* I-42d CuInTe2(110) on F-43m InAs(110): HSE (remark: this method missed its lab check) E$_c$(CuInTe$_2$) - E$_c$(InAs) 0.82 eV
* P6$_3$mc AlN(0001)B/P6$_3$mc ZnO(0001)A heterojunction, coincidence cell 3: r²SCAN+rVV10 with HSE06 band edges (remark: this method missed its lab check) E$_c$(AlN) - E$_c$(ZnO) 2.42 eV [experimental value: the interface of AlN with ZnO: conduction band offset = 3.3 eV (AlN's edge is the higher, film, ZnO grown by plasma-enhanced MBE, XPS)]
* F$\bar{4}$3m ZnTe(110)/F$\bar{4}$3m InP(110) heterojunction: r²SCAN+rVV10 (remark: this method missed its lab check) E$_c$(ZnTe) - E$_c$(InP) 0.89 eV
* I$\bar{4}$2d CuAlTe$_2$(110)/F$\bar{4}$3m AlSb(110) heterojunction: r²SCAN+rVV10 (remark: this method missed its lab check) E$_c$(CuAlTe$_2$) - E$_c$(AlSb) 0.28 eV
* F$\bar{4}$3m InAs(110)/F$\bar{4}$3m InP(110) heterojunction: r²SCAN+rVV10 with dielectric-dependent hybrid r²SCAN band edges (remark: this method missed its lab check) E$_c$(InAs) - E$_c$(InP) -0.77 eV [experimental value: the interface of InP with InAs: conduction band offset = 0.5 eV (InP's edge is the higher)]
* F$\bar{4}$3m BN(110)/Fd$\bar{3}$m C(110) heterojunction: HSE (remark: this method missed its lab check) E$_c$(BN) - E$_c$(C) -1.15 eV
* I$\bar{4}$2d CuGaTe$_2$(110)/I$\bar{4}$2d CuAlTe$_2$(110) heterojunction: r²SCAN+rVV10 (remark: this method missed its lab check) E$_c$(CuGaTe$_2$) - E$_c$(CuAlTe$_2$) -0.73 eV
* F-43m AlSb(110) on I-42d CuGaTe2(110): HSE (remark: this method missed its lab check) E$_c$(AlSb) - E$_c$(CuGaTe$_2$) 0.42 eV
* Fd$\bar{3}$m Si(110)/F$\bar{4}$3m GaP(110) heterojunction: r²SCAN+rVV10 (remark: this method missed its lab check) E$_c$(Si) - E$_c$(GaP) -0.68 eV [experimental value: the interface of Si with GaP: conduction band offset = 0.33 eV (GaP's edge is the higher, (110) face, amorphous or crystalline Si on GaP(110), photoemission)]
* F-43m InP(110) on I-42d CuGaTe2(110): r²SCAN+rVV10 with dielectric-dependent hybrid r²SCAN band edges (remark: this method missed its lab check) E$_c$(InP) - E$_c$(CuGaTe$_2$) -0.40 eV
* F$\bar{4}$3m ZnTe(110)/I$\bar{4}$2d CuInTe$_2$(110) heterojunction: r²SCAN+rVV10 (remark: this method missed its lab check) E$_c$(ZnTe) - E$_c$(CuInTe$_2$) 0.77 eV
* F-43m AlP(110) on I-42d CuInS2(110): r²SCAN+rVV10 with HSE06 band edges (remark: this method missed its lab check) E$_c$(AlP) - E$_c$(CuInS$_2$) 0.65 eV
* Fd$\bar{3}$m Ge(110)/F$\bar{4}$3m GaAs(110) heterojunction: r²SCAN+rVV10 with HSE06 band edges (remark: this method missed its lab check) E$_c$(Ge) - E$_c$(GaAs) -0.05 eV [experimental value: the interface of Ge with GaAs: conduction band offset = 0.27 eV (in size)]
* F$\bar{4}$3m BeTe(110)/I$\bar{4}$2d CuInSe$_2$(110) heterojunction: r²SCAN+rVV10 with dielectric-dependent hybrid r²SCAN band edges (remark: this method missed its lab check) E$_c$(BeTe) - E$_c$(CuInSe$_2$) 1.81 eV
* F$\bar{4}$3m InAs(110)/F$\bar{4}$3m ZnTe(110) heterojunction: r²SCAN+rVV10 (remark: this method missed its lab check) E$_c$(InAs) - E$_c$(ZnTe) -1.54 eV
* F$\bar{4}$3m GaP(110)/I$\bar{4}$2d CuGaSe$_2$(110) heterojunction: r²SCAN+rVV10 with dielectric-dependent hybrid r²SCAN band edges (remark: this method missed its lab check) E$_c$(GaP) - E$_c$(CuGaSe$_2$) 0.66 eV
* F$\bar{4}$3m GaP(100)/F$\bar{4}$3m AlP(100) heterojunction, coincidence cell 2: r²SCAN+rVV10 with dielectric-dependent hybrid r²SCAN band edges (remark: this method missed its lab check) E$_c$(GaP) - E$_c$(AlP) 0.46 eV
* I$\bar{4}$2d CuGaTe$_2$(110)/I$\bar{4}$2d CuInTe$_2$(110) heterojunction: r²SCAN+rVV10 (remark: this method missed its lab check) E$_c$(CuGaTe$_2$) - E$_c$(CuInTe$_2$) 0.38 eV
* Pnma LaAsTe(001)/P$\bar{4}$m2 AlInAs$_2$(001) [zincblende (100)] heterojunction: r²SCAN+rVV10 with HSE06 band edges E$_c$(LaAsTe) - E$_c$(AlInAs$_2$) -1.10 eV
* F$\bar{4}$3m GaAs(110)/F$\bar{4}$3m AlP(110) heterojunction: r²SCAN+rVV10 (remark: this method missed its lab check) E$_c$(GaAs) - E$_c$(AlP) 0.08 eV
* F$\bar{4}$3m BeTe(110)/I$\bar{4}$2d CuGaSe$_2$(110) heterojunction: r²SCAN+rVV10 with HSE06 band edges (remark: this method missed its lab check) E$_c$(BeTe) - E$_c$(CuGaSe$_2$) 1.22 eV
* F$\bar{4}$3m CdSe(100)/F$\bar{4}$3m InP(100) heterojunction, coincidence cell 2: r²SCAN+rVV10 (remark: this method missed its lab check) E$_c$(CdSe) - E$_c$(InP) -0.24 eV
* Fd-3m Ge(100) on Fd-3m Si(100), fit 2: HSE (remark: this method missed its lab check) E$_c$(Ge) - E$_c$(Si) 0.30 eV [experimental value: the interface of Si with Ge: conduction band offset = 0.26 eV (in size, capacitance-voltage)]
* I$\bar{4}$2d CuAlSe$_2$(110)/F$\bar{4}$3m BeTe(110) heterojunction: r²SCAN+rVV10 (remark: this method missed its lab check) E$_c$(CuAlSe$_2$) - E$_c$(BeTe) -0.65 eV
* P$\bar{3}$m1 ZrSe$_2$(0001)/Fm$\bar{3}$m PbPo(100) heterojunction: r²SCAN+rVV10 with HSE06 band edges E$_c$(ZrSe$_2$) - E$_c$(PbPo) -0.34 eV
* I$\bar{4}$2d CuGaSe$_2$(110)/Fd$\bar{3}$m Si(110) heterojunction: r²SCAN+rVV10 with HSE06 band edges (remark: this method missed its lab check) E$_c$(CuGaSe$_2$) - E$_c$(Si) -0.10 eV
* F$\bar{4}$3m ZnSe(100)/F$\bar{4}$3m GaP(100) heterojunction, coincidence cell 2: r²SCAN+rVV10 with HSE06 band edges (remark: this method missed its lab check) E$_c$(ZnSe) - E$_c$(GaP) 0.00 eV
* F$\bar{4}$3m ZnS(100)/F$\bar{4}$3m GaP(100) heterojunction, coincidence cell 2: HSE (remark: this method missed its lab check) E$_c$(ZnS) - E$_c$(GaP) 0.51 eV
* P6$_3$mc ZnO(0001)A/Fd$\bar{3}$m Si(111) heterojunction, coincidence cell 2: HSE (remark: this method missed its lab check) E$_c$(ZnO) - E$_c$(Si) 0.43 eV
* F$\bar{4}$3m AlSb(110)/F$\bar{4}$3m InP(110) heterojunction: r²SCAN+rVV10 with HSE06 band edges (remark: this method missed its lab check) E$_c$(AlSb) - E$_c$(InP) 0.91 eV
* F$\bar{4}$3m BeSe(110)/I$\bar{4}$2d CuGaS$_2$(110) heterojunction: r²SCAN+rVV10 (remark: this method missed its lab check) E$_c$(BeSe) - E$_c$(CuGaS$_2$) 0.83 eV
* F$\bar{4}$3m CdS(110)/I$\bar{4}$2d CuInSe$_2$(110) heterojunction: r²SCAN+rVV10 with HSE06 band edges (remark: this method missed its lab check) E$_c$(CdS) - E$_c$(CuInSe$_2$) 0.25 eV [experimental value: the interface of CdS with CuInSe2: conduction band offset = 0.31 eV (in size, (001) face, CdS on decapped CuInSe2(001), photoemission)]